Computed values

Within r²SCAN+U, UCuTl$_2$Br$_8$ (P2/m, no. 10) is found to have a formation energy of -1.05 eV per atom.